Calculated properties

DFT-PBEsol gives chalcopyrite MgSnAs₂ in #122 a bulk elastic modulus of 51 GPa.

HISS gives BaCaFeN₂ in #12 (remark: not the ground state) a total magnetic moment per atom of 0.60 μB per atom.

DFT-PBEsol gives a (001) surface slab of MoNi₂ (thickness ≈ 11 Å, Si substituted for the outermost Ni) an average nearest-neighbor distance of 2.548 angstrom, a thickness d from the bottommost to the topmost atom of 9.430 angstrom and a substituent–host NN distance in the slab of 2.762 angstrom.

DFT-r2SCAN predicts that a neutral Zn-on-Bi antisite (Zn_Bi) (4-fold site) in ordered CaMg₀.₅Zn₀.₅Bi₂ in #119 (32-atom host supercell) has a mean radial shift ⟨Δr⟩ of the defect's first neighbours (negative if inward) of -0.213 angstrom and a maximum host-atom displacement of 0.348 angstrom.

MACE-MPA-0 (machine-learned potential) predicts that Ti₄Ru₂NiPtBi₄ in #82 has a transverse sound velocity v_t of the polycrystalline aggregate of 1.650 km s⁻¹ and a Debye temperature from elastic constants of 203.5 K.

PBEsol+U predicts that MnB₂TiO₆ in #148 has a calculated width of the largest electronic gap close to E_F of 2.543 eV and a calculated HOMO-LUMO energy gap ΔE_HL of 2.543 eV.

DFT-PBEsol gives a neutral W vacancy in WPd5Cu4 in P4/mmm (40-atom cell) a density of electronic states g(E) within roughly 0.4 eV on either side of the Fermi level of 0.782 states/eV per atom.

DFT-r2SCAN gives a Fe-for-Sc substitution (Fe_Sc) in orthorhombic perovskite YScO₃ (Fe doping level: 25%) (remark: doubtful: two programs disagree under PBEsol) a total spin moment per cell of 5 μB and a largest local magnetic moment (spin contribution) of 4.051 μB.

SevenNet-0 (machine-learned potential) predicts that Zr₂MoB₆ in #191 has a bulk elastic modulus of 251 GPa.

PBEsol+U predicts that MgCu₂SiSe₃Te in #8 has a calculated band-gap energy of 1.14 eV.

DFT-HSE06 predicts that an In-for-Sn substitution (In_Sn) (site 2 of 2) in Hf₃Sn₂S₅Se₅ in #156 (sublattice concentration 1/6) (remark: doubtful: the run may have ended in a false, metastable or unconverged electronic or spin state) has a calculated width of the largest electronic gap close to E_F of 0.886 eV, a total spin moment per cell of 0.000 μB and a largest local magnetic moment (spin contribution) of 0.000 μB.

PET-OMat-S (machine-learned potential) predicts that LaAu₃ in #194 has an elastic stiffness c44 of 34.30 GPa, a VRH Poisson's ratio of 0.386, a polycrystalline longitudinal elastic wave velocity v_l of 2.876 km s⁻¹, a transverse sound velocity v_t of the polycrystalline aggregate of 1.239 km s⁻¹ and a Debye temperature from elastic constants of 146.3 K.

DFT-PBEsol predicts that Fe₉Al₂Ga in #71 has a calculated band-gap energy of 0.00 eV.

DFT-HSE06 gives a (010) film of MgHgS2 (about 9 Å thick (on the ordered crystal's own axes), with Cd for the outermost Hg) a calculated band-gap energy of 2.36 eV.

DFT (LDA) predicts that a Mn-for-Cu substitution (Mn_Cu) in CuAsSe₂ in #62 (Mn doping level: 25%) (remark: doubtful: the moment doesn't fit the electron count, so bands are partly filled on this k-mesh) has a total spin moment per cell of 4.162 μB and a largest local magnetic moment (spin contribution) of 3.568 μB.

r²SCAN+SOC gives a neutral In monovacancy (V_In) in Heusler ZrAu₂In (32-atom host supercell) a density of electronic states g(E) within roughly 0.4 eV on either side of the Fermi level of 0.338 states/eV per atom.

DFT-HSE06 gives an Ir-for-Bi substitution in rhombohedral perovskite BiAlO3 (25% Ir) a cell parameter a of 5.283 angstrom, a unit cell dimension c of 13.38 angstrom, a mean distance between the dopant and its 6 nearest neighbours of 2.122 angstrom and a change in cell volume per atom of -3.089 %.

DFT-r2SCAN predicts that a Cd-for-In substitution (Cd_In) in Mg₂InBi in #59 (sublattice concentration 1/8) (remark: doubtful: the cells may differ in a second way, such as a distortion that only some of them made, so their differences needn't come from the stated change) has a cell parameter a of 5.334 angstrom, a unit cell dimension b of 7.125 angstrom, a unit cell dimension c of 5.279 angstrom and a mean distance between the dopant and its 12 nearest neighbours of 3.290 angstrom.

DFT-PBEsol predicts that Ge2Si7C in R3m (remark: without LO-TO splitting) has a maximum zone-center phonon frequency (no LO-TO splitting) of 733 cm-1.

r²SCAN+SOC gives a neutral Ga monovacancy (V_Ga) (site 2 of 3) in Ba₂ZnGa₄Ge₃ in #115 (relative to the pure elements, supercell of 30 atoms) a defect formation enthalpy ΔH_f of 0.06 eV.

TM predicts that a Ti-for-In substitution (Ti_In) in chalcopyrite AgInSe₂ in #122 (sublattice concentration 1/8) has a total spin moment per cell of 0.926 μB and a largest local magnetic moment (spin contribution) of 0.735 μB.

DFT-PBEsol predicts that Ti₂Pd₂GaSb (110) in #122 (film thickness 4.3 Å) has an average nearest-neighbor distance of 2.496 angstrom, a z_max − z_min of the slab's atomic positions of 2.623 angstrom and a shortest interatomic distance d_min of 2.408 angstrom.

HISS predicts that Y₄CSn₂ (100) in #139 (film thickness 11.8 Å) has a calculated band-gap energy of 0.00 eV.

DFT-r2SCAN predicts that Sn₃Pb₅S₂Se₄Te₂ in #139 has a theoretical density of 7.131 g/cm3, an average nearest-neighbor distance of 2.989 angstrom, a cell parameter a of 6.193 angstrom, a unit cell dimension c of 24.61 angstrom, an average distance d_avg from Sn to the 6 nearest atoms of 3.077 angstrom and an average distance d_avg from Pb to the 6 nearest atoms of 3.099 angstrom.